Calculations on non-crystalline 64.9SiO2–21.6Al2O3–13.5B2O3 (mol%) with r²SCAN+rVV10 (remark: a learned potential made the glass) yield a mass per unit volume of 2.329 g/cm³, a Young's modulus of 71.7 GPa, a mean cation coordination number of 3.87, an average nearest-neighbor bond length of 1.631 angstrom and a per-atom formation energy of -2.92 eV per atom.